Formula  System  Theory  Remark  ¹⁷O quadrupolar coupling constant C_Q [MHz]
InGaZnO4 in the amorphous phase  O atom (bonded to 2 In and 1 Ga; 3.44 Å from the defect) at interstitial H (charge -1; as H on metal; nearest metals Zn at 1.7 Å, Ga at 1.7 Å, Ga at 3.1 Å, In at 3.4 Å and In at 3.4 Å)  HSE06 on r2SCAN geometries  such values missed their lab check; a learned potential made the glass; usually not the lowest form at this charge; includes a lasting rearrangement of the glass  5.89